Simulation summary

Task: estimate the rev-vdW-DF2 result for the reaction MoCl* → Mo* + Cl* on Mo(110) precovered with 6.2 I per nm² (1.12 nm² cell) (remark: the barrier may be too high, as the path starts above the reactants' lowest state).
Answer: TS Mo···Cl distance (bond cleavage) 3.08 Å, ν_imag of the transition state (magnitude, slab frozen) 27 cm-1, net Bader charge on the adsorbate in the activated complex -0.22 e and ZPE correction to Ea,fwd 0.00 eV